Simulation summary

Q: What does r²SCAN give for MgHf$_3$Zr$_2$N$_6$ (C2/m)?
A: The mean Bader basin volume (Mg) is 4.8 Å³, the mean Bader basin volume (Hf) is 10.7 Å³, the mean Bader basin volume (Zr) is 11.8 Å³ and the mean Bader basin volume (N) is 13.2 Å³.

Q: What does r²SCAN give for VCrFe$_2$ (Cmm2)?
A: The formation energy is 0.1 eV/atom.